Simulation summary

Within DFT (r2SCAN), orthorhombic Ir2C (iridium carbide) in #58 (remark: doubtful; without LO-TO splitting) is found to have a highest zone-center phonon frequency of 644 cm-1. Within HSE06+D3(BJ), 1T-SiTe2 (remark: without LO-TO splitting) is found to have a highest zone-center phonon frequency of 365 cm-1. Within DFT (r2SCAN), antiperovskite Co4N (uniaxial ε_[111] = +2%, ε⊥ = 0) (remark: without LO-TO splitting) is found to have a highest zone-center phonon frequency of 647 cm-1. Within PET-OMat-S (machine-learned potential), monoclinic Cs2Te5 (cesium telluride) in #12 (remark: without LO-TO splitting) is found to have a highest zone-center phonon frequency of 169 cm-1. Within r²SCAN+D4, orthorhombic Na2CdCl4 (sodium cadmium chloride) in #65 (remark: without LO-TO splitting) is found to have a highest zone-center phonon frequency of 224 cm-1. monoclinic Sc2InY2N5 (scandium indium yttrium nitride) in #12 was studied in DFT (PBEsol) (remark: without LO-TO splitting), where its highest zone-center phonon frequency equals 587 cm-1. tetragonal ZrNbW2Ge2 (zirconium niobium tungsten germanide) in #99 was studied in DFT (PBEsol) (remark: without LO-TO splitting), where its highest zone-center phonon frequency equals 265 cm-1. Within PET-MAD-S 1.6 (machine-learned potential), Ca3W2N6 in I4/mmm (-2.4% biaxial strain in the (001) plane) (remark: without LO-TO splitting) is found to have a highest zone-center phonon frequency of 884 cm-1. Within PET-OMat-S (machine-learned potential), monoclinic Li2CdI4 (lithium cadmium iodide) in #12 (remark: without LO-TO splitting) is found to have a highest zone-center phonon frequency of 291 cm-1. Within MACE-MPA-0 (machine-learned potential), TaMo2Mn in Immm (remark: without LO-TO splitting) is found to have a highest zone-center phonon frequency of 250 cm-1. Rh2PdAuNi4Ge4 in I4mm (+1.6% biaxial strain in the (001) plane, other dimensions held) was studied in DFT (r2SCAN) (remark: without LO-TO splitting), where its highest zone-center phonon frequency equals 291 cm-1. CoAg5 in Cmmm was studied in DFT (PBEsol) (remark: not the ground state; without LO-TO splitting), where its highest zone-center phonon frequency equals 191 cm-1.